{"compound": "InI3", "space_group": "Fddd, #70", "method": "r2SCAN meta-GGA", "κ_L along the highest-κ direction at 300 K (r2SCAN, BTE) [W/(m·K)]": 0.77}
{"compound": "CaSiN2", "space_group": "P212121", "method": "r2SCAN meta-GGA", "shear modulus [GPa]": 86, "Young's modulus [GPa]": 214}
{"compound": "Ba2InNbO6", "space_group": "P4mm, #99", "method": "r²SCAN+rVV10", "shear modulus [GPa]": 84, "Young's modulus [GPa]": 211}
{"compound": "CsAlO2", "space_group": "I4/mmm", "method": "r²SCAN0", "computed E_g (direct) [eV]": 5.93, "calculated density [g/cm^3]": 4.50, "energy relative to competing phases [meV/atom]": 77}
{"compound": "Ba2Nb5V3O12", "space_group": "Cmmm, #65", "method": "r2SCAN meta-GGA", "net magnetic moment μ [μB per atom]": 0.00}
{"compound": "Rb2TiAs2", "space_group": "Ibam, #72", "system": "gap: own, wavelength: 589, thickness: 500", "method": "r²SCAN with independent particles and r²SCAN+rVV10's gap, at long wavelengths", "long-wavelength refractive index (IPA)": 3.00, "long-wavelength birefringence in the independent-particle approximation": 1.519}
{"compound": "Li2MoSiN4", "space_group": "I-4, #82", "system": "(112) surface plane", "method": "r2SCAN meta-GGA", "surface energy σ [J m-2]": 1.53}
{"compound": "Fe2CoCuBe4", "space_group": "P4/mmm, #123", "method": "phonons alone in PBEsol, with the spins held in order, at 300 K", "phonon contribution to the electrical resistivity at 300 K [micro-ohm cm]": 20.05, "electron MFP for e-ph scattering ℓ_e-ph(300 K) [nm]": 6.8}